First-principles data

formula & symmetry & system & theory & remark & result \\
\hline
HF adsorbed on H-terminated 4H-SiC(000-1), with one H on each top C atom & - & 1.02 intact molecules per nm² & r²SCAN+rVV10 & - & deformation energy of the surface 0.02 eV; adsorbate deformation energy 0.01 eV; interaction energy of adsorbate and substrate frozen in their adsorbed geometries -0.23 eV; dispersion component of the adsorption energy from the nonlocal correlation functional -0.07 eV; adsorption-induced change in zero-point energy 0.04 eV; highest normal-mode wavenumber of the adsorbate in the harmonic approximation 3924 1/cm \\
the reaction SiClF* → SiCl* + F* on Ni/Si-terminated NiSi(111) & - & - & harmonic transition-state theory on rev-vdW-DF2 & this method missed its lab check on barriers; the surface itself rearranges & decadic logarithm of the forward rate coefficient in s⁻¹ at 200 °C 7.6; decadic logarithm of the forward rate coefficient in s⁻¹ at 300 °C 8.4; decadic logarithm of the forward rate coefficient in s⁻¹ at 400 °C 9.0; lg(k_rev/s⁻¹) at 300 °C, site-normalised, unit coverages 1.9 \\
antipolar orthorhombic (Pbca) ZrO2 with Co on 3.12% of the cation sites and compensating vacancies on 1.56% of the O sites & - & stress-free, one quasi-random Zr31CoO63 cell & DFT (r2SCAN) & not checked against measurements & total energy relative to the ferroelectric orthorhombic phase (Pca21) -6.9 meV per formula unit \\
gas-phase ion-pair formation e⁻ + AsCl2(NEtMe) → AsCl2⁻ + NEtMe⁺ (rearranged) + e⁻ & - & - & ωB97M-V//ωB97X-D3(BJ) & not checked against measurements; a ground state's spin is unsure & thermochemical onset at 0 K 5.95 eV \\
gaseous Fe(iPr-fmd)2 & - & iPr-fmd: N,N'-diisopropylformamidinato & PBE0-D3(BJ) & - & distance from the central Fe to the ligand N atom 2.045 Å; central Fe atomic charge from intrinsic atomic orbitals 1.21 e; QTAIM charge on the central Fe 1.31 e \\
O vacancy with two H inside, in amorphous InZnO (cation ratio In:Zn = 2:1) & - & - & hybrid DFT (HSE06) & a learned potential made the glass; not checked against measurements; the RPA puts such levels lower in energy & standard deviation of the (+2/0) charge transition level over sites 0.10 eV; site-to-site variation (standard deviation) of the +2/0 level, after any energetically favorable hop at each charge 0.17 eV \\
clean IrO₂(110) slab & - & etch step CF4(g) → CF3 (on 1 Ir and 1 O) + F (on 1 Ir) (CF4 breaking its C-F bond), 1.20 nm^2 surface supercell & r²SCAN+rVV10 & a structure isn't fully relaxed & Bader atomic charge of the reacting iridium atom in the transition-state structure 1.88 e; Bader atomic charge of the reacting oxygen atom in the transition-state structure -0.84 e; Bader atomic charge of the reacting carbon atom in the transition-state structure 2.38 e; Bader atomic charge of the reacting fluorine atom in the transition-state structure -0.61 e \\
β-silicon nitride & - & rhodium at the silicon position (Rh(Si)), total magnetic moment 2 μB for q = -1 and 3 μB for q = -2 & hybrid DFT (HSE06) & such energies were too low in their lab check & vertical photoluminescence energy for electron capture at charge -1 1.58 eV; vertical defect-to-conduction-band transition energy, initial charge -2 3.24 eV; classical (Franck-Condon) emission energy for radiative hole capture at charge -2 2.53 eV; optical ionization energy (vertical) for hole detrapping from charge -1 4.19 eV \\
H transfer from adsorbed cyclo[CH₂CH₂CHCHCH] to the Co(0001) surface to form adsorbed cyclopentadiene & - & - & harmonic transition-state theory on optB88-vdW//rev-vdW-DF2 & the same calculation in rev-vdW-DF2 missed its lab check on barriers & decadic logarithm of the forward rate coefficient in s⁻¹ at 200 °C 10.2; decadic logarithm of the forward rate coefficient in s⁻¹ at 300 °C 10.7; decadic logarithm of the forward rate coefficient in s⁻¹ at 400 °C 11.1; lg(k_rev/s⁻¹) at 300 °C, site-normalised, unit coverages 7.3 \\
orthorhombic zirconium monosilicide (ZrSi) & No. 63 & at stoichiometry & PBEsol + transition-state theory with r²SCAN vibrations & the same calculation in r2SCAN missed its lab check on diffusion in compounds; a lower path may exist & local Arrhenius slope at 300 °C, as an activation energy, of the net-transport (not tracer) diffusivity of Si in the a direction 5.91 eV; base-10 logarithm of the net-transport diffusion coefficient of silicon along [100], as distinct from its tracer value, in cm²/s at 100 °C -78.8; base-10 logarithm of the net-transport diffusion coefficient of silicon along [100], as distinct from its tracer value, in cm²/s at 300 °C -50.9; base-10 logarithm of the net-transport diffusion coefficient of silicon along [100], as distinct from its tracer value, in cm²/s at 400 °C -43.2 \\
SiFI* ⟶ SiI* + F* at the Si-terminated (011) facet of RhSi (MnP structure type, lattice constants b < a < c) & - & - & optB88-vdW//rev-vdW-DF2 & not checked against measurements & reaction energy at infinite separation of the adsorbed species 0.06 eV \\
gaseous Al2C14H42N4, the dimer of Al(C7H18N2)H3 (C7H18N2 has SMILES CN(C)CCCN(C)C) & - & from the crystal with space group Pbca, 8 formula units per primitive cell & rev-vdW-DF2 & - & magnitude of the molecular dipole 1.35 D \\